r2SCAN+rVV10 gives BaSnS3 [Pnma] (at 600 K) a lattice thermal conductivity within one 100 nm grain (a) of 0.94 W/(m K), a lattice thermal conductivity within one 100 nm grain (b) of 1.6 W/(m K) and a lattice thermal conductivity within one 100 nm grain (c) of 0.95 W/(m K). r2SCAN+rVV10 gives rhombohedral BiI3 [R-3] a rms displacement along one axis at 0 K (Bi) of 0.041 Å and a rms displacement along one axis at 0 K (I) of 0.050 Å. HSE06 with spin–orbit coupling predicts that conduction electrons in tetragonal Ca2Sr2P2O [I4/mmm, #139] has a Seebeck coefficient at 900 K (doping 1e+18 per cm³) of -508 μV/K, a Seebeck coefficient at 900 K (doping 1e+19 per cm³) of -312 μV/K and a Seebeck coefficient at 900 K (doping 1e+20 per cm³) of -138 μV/K. r2SCAN+rVV10 gives rhombohedral zinc hexathiohypodiphosphate [R-3, #148] a vibrational free energy (50 K) of 47 meV/atom, a vibrational free energy (100 K) of 44 meV/atom, a vibrational free energy (200 K) of 29 meV/atom, a vibrational free energy (298 K) of 5 meV/atom, a vibrational free energy (600 K) of -109 meV/atom and a vibrational free energy (1000 K) of -317 meV/atom. r2SCAN predicts that cubic Ga4Mn [Im-3m, #229] has a mean phonon frequency (Mn) of 276 cm-1 and a mean phonon frequency (Ga) of 146 cm-1. r2SCAN with spin–orbit coupling predicts that holes in YAgW2O8 [C2/m] has a Seebeck coefficient at 600 K (doping 1e+18 per cm³) of 746 μV/K, a Seebeck coefficient at 600 K (doping 1e+19 per cm³) of 548 μV/K, a Seebeck coefficient at 600 K (doping 1e+20 per cm³) of 349 μV/K and a Seebeck coefficient at 600 K (doping 1e+21 per cm³) of 150 μV/K. r2SCAN predicts that monoclinic CuPrS2 [P21/c, #14] has an isochoric specific heat at 298 K of 0.347 J/(g K). r2SCAN predicts that the Al 2p photoelectron line of hexagonal AlRhTh [P-62m, #189] (reference: aluminium, in space group 225) has a binding energy from the Fermi level of 71.85 eV, a binding energy shift of -0.85 eV, an initial state part of the shift of -0.91 eV and a screening part of the shift of 0.07 eV. r2SCAN with spin–orbit coupling predicts that monoclinic SnP4 [P21/c, #14] (remark: The undoped crystal's own electrons and holes change the coefficient by 10 μV/K or more up to 10²⁰ per cm³ at 300 K, up to 10²⁰ at 600 K and up to 10²¹ at 900 K, and the second set's often at heavier doping and lower temperature too. Those values, of which some even have their sign reversed, hang on the overlap, and on giving electrons and holes the same relaxation time. r2SCAN can close a real gap. HSE06 gives these bands no gap) has a undoped conductivity over relaxation time (best conducting, 300 K) of 57 ×10¹⁸ per Ω m s, a undoped conductivity over relaxation time (best conducting, 600 K) of 71 ×10¹⁸ per Ω m s, a undoped conductivity over relaxation time (best conducting, 900 K) of 89 ×10¹⁸ per Ω m s, a undoped conductivity over relaxation time (second, 300 K) of 37 ×10¹⁸ per Ω m s, a undoped conductivity over relaxation time (second, 600 K) of 43 ×10¹⁸ per Ω m s and a undoped conductivity over relaxation time (second, 900 K) of 50 ×10¹⁸ per Ω m s. r2SCAN+U gives hexagonal Fe2Cs3F9 [P63/mmc, #194] (at T = 300 K) a frequency below which heat is carried (50%) of 36 cm-1 and a frequency below which heat is carried (90%) of 242 cm-1. HSE06 with spin–orbit coupling gives p-type transport in rhombohedral cadmium(II) selenide [R3m, #160] a Seebeck coefficient at 900 K (doping 1e+18 per cm³) of 658 μV/K, a Seebeck coefficient at 900 K (doping 1e+19 per cm³) of 461 μV/K, a Seebeck coefficient at 900 K (doping 1e+20 per cm³) of 268 μV/K and a Seebeck coefficient at 900 K (doping 1e+21 per cm³) of 111 μV/K. r2SCAN predicts that hexagonal BeLiSb [P63mc, #186] (at T = 600 K) has a cubic forces at classical thermal displacements percent of harmonic of 28, a four phonon percent of heat carrying phonons scattering of 26 and a tunnelling percent of conductivity of 4. r2SCAN predicts that orthorhombic indium(I) tetrafluoroborate [Pnma, #62] has a strongest infrared line of 993 cm-1, a strongest infrared line's intensity of 833 km/mol, a total infrared intensity of 2605 km/mol and a highest polar longitudinal frequency of 1143 cm-1. r2SCAN+U predicts that triclinic Na2VSO4F3 [P-1, #2] has a calculated band gap of 1.7 eV. r2SCAN+rVV10 predicts that trigonal W2VSe2S4 [P3m1, #156] has a net moment of 0.1 μB/atom. r2SCAN gives YPtGa [Pnma] a highest mode slope of 3.0 cm-1/GPa, a highest mode Gruneisen parameter of 1.71, a least Gruneisen parameter of modes from 50 cm-1 of 1.0 and a bulk modulus of 120 GPa.